Q: What does r2SCAN+rVV10 give for tetragonal Fr$_{4}$TlBr$_{5}$ [#79]?
A: The Tl–Br nearest-neighbor distance is 3.12 Å and the Fr–Br nearest-neighbor distance is 3.60 Å.